Computed values

Ca(PF6)2 (P-4m2) by r²SCAN+rVV10 → volume 13 Å^3/atom
NaTaN$_2$ (Pmmn, orthorhombic) by r²SCAN+rVV10 → theoretical smallest direct gap 1.86 eV
Sr10Ca2Ga4Al10O32Te (I-4), (100) surface by DFT (r2SCAN) → E$_{surf}$ 1.0 J m⁻²
Zr$_3$Ni$_3$InSb$_2$ (Imm2, orthorhombic) by DFT (r2SCAN) → ρ 7.85 g/cm3, energy above the convex hull of competing phases -7 meV atom⁻¹, cohesive energy of the solid 5.01 eV/atom, N(E$_F$) 0.32 per eV per atom
Sc$_3$V$_2$C$_4$ (R$\bar{3}$m, rhombohedral) by DFT (r2SCAN) → formation energy per atom -0.6 eV/atom
Ca$_8$AuB$_5$N$_{10}$ (P4/mmm, tetragonal) by DFT (r2SCAN) → magnetic moment 0.0 Bohr magnetons per atom
Sn2Ta2O7 (C2/c) by r²SCAN+rVV10 → bulk modulus B$_0$ 104 GPa
Co$_2$IrPd$_6$Pt (P4/mmm, tetragonal) by DFT (r2SCAN) → modulus of rigidity (G) 74 GPa, Young modulus 199 GPa
Zn$_5$In$_4$As$_4$Te$_5$ (Imm2, orthorhombic) by r²SCAN+rVV10 → volume 28 Å^3/atom
Be$_2$BPN$_4$ (I$\bar{4}$, tetragonal), (123) facet by DFT (r2SCAN) (remark: may be polar) → E$_{surf}$ 3.0 J m⁻²
K$_6$LaIrTa$_6$O$_{21}$ (R$\bar{3}$, rhombohedral) by r²SCANh → theoretical E$_g$ (with SOC) 2.19 eV, ρ 7.48 g/cm3, energy above the convex hull of competing phases -3 meV atom⁻¹
SrNdAlGeO6 (P4/n), (211) surface by DFT (r2SCAN) → E$_{surf}$ 1.4 J m⁻²